Computed values

## ScHf2Ge4VSe12 (space group C2), (110) surface
r2SCAN+rVV10 results
surface formation energy: 0.34 J/m²

## cubic Ba$_{2}$TaMoO$_{6}$ (space group Fm$\bar{3}$m, cubic)
r²SCAN results
density ρ: 7.80 g/cm^3
cohesive energy: 6.46 eV per atom